DFT results

With r2SCAN, we obtain for the neutral Y self-interstitial in YRuIn₅ in P4/mmm (28-atom simulation cell, with respect to the elemental phases) a formation energy of -0.2 eV.
With r2SCAN-L, we obtain for GeSi₄C₄Sn in Cm a D(E) averaged from about 0.4 eV below to about 0.4 eV above E_F of 0.103 states/eV per atom.
Calculations on the (311) surface of blue gold (AuIn₂) (d_slab = 5.9 Å) with LDA yield a WF of 4.4 eV.
Calculations on Ta₅Nb₇ in Cmmm with LDA yield a D(E) averaged from about 0.4 eV below to about 0.4 eV above E_F of 1.391 states/eV per atom.
Calculations on Na₄AgI₅ in R3̄m with r2SCAN-L yield a hole conductivity effective mass (directional harmonic mean) of 1.224 m_0.
Calculations on Rb2K4AsBi in Amm2 with r2SCANh yield a calculated bandgap energy of 0.6 eV.
With PBEsol, we obtain for MnNi₅ in Cmmm a D(E) averaged from about 0.2 eV below to about 0.2 eV above E_F of 1.166 states/eV per atom, a spin polarisation in the vicinity of the Fermi level of -19.05 %, a G_Hill of 105.7 GPa, a Hill Young's modulus E_H of 271.3 GPa, a highest spin magnetic moment among all atomic sites of 3.047 μ_B and a ν_H of 0.284.
With PBEsol, we obtain for Au₃In₃BiSb₂ in P3m1 a calculated bandgap energy of 0.0 eV.
With HSE06, we obtain for TbIr₂B₂ in Fddd a calculated bandgap energy of 0.0 eV.
With PBEsol, we obtain for a substitutional Cu impurity at the vanadium site in cubic spinel ZnV₂O₄ (1-in-8 replacement) (remark: not the ground state) a cell length a of 8.326 Å, a doped-site bond distance d_avg, averaged over the 6 nearest neighbours of 2.127 Å and a change in cell volume per atom of 0.080 %.
Calculations on Zr₃FeCu(100) surface in C2/m (d_slab = 7.8 Å) with HSE03 (remark: doubtful: it includes the strain energy of another functional's geometry) yield a surface energy of 1.8 J/m2.
With r2SCAN, we obtain for a neutral S vacancy (site 2 of 3) in BeZn₅S₃Se₃ in Cm (36-atom simulation cell, with respect to the elemental phases) a formation energy of 3.9 eV.
With r2SCAN, we obtain for a substitutional Mn impurity at the Ru site (7-fold site) in Ru₃Co₄Ge₂Si₂ in P3m1 (1-in-9 replacement) a D(E) averaged from about 0.4 eV below to about 0.4 eV above E_F of 0.668 states/eV per atom, a spin polarisation in the vicinity of the Fermi level of -21.99 %, a total spin magnetic moment of the cell of 18.67 μ_B and a highest spin magnetic moment among all atomic sites of 3.355 μ_B.
With SG4, we obtain for LaAgGa₂Al(100) surface in I4̄m2 (d_slab = 6.4 Å) a WF of 3.6 eV.
With MACE-MPA-0+D3(BJ) (machine-learned potential), we obtain for Ag substituting for Sb in Sb2Se2Te in R-3m (1 in 14) an energy of substitution of 0.3 eV.
Calculations on a substitutional Pt impurity at the vanadium site in calcium orthovanadate in C2/m (1-in-8 replacement) with HSE06 yield a cell length a of 9.926 Å, a lattice constant b of 5.572 Å, a unit-cell edge length c of 6.794 Å, a doped-site bond distance d_avg, averaged over the 4 nearest neighbours of 1.856 Å and a change in cell volume per atom of 0.637 %.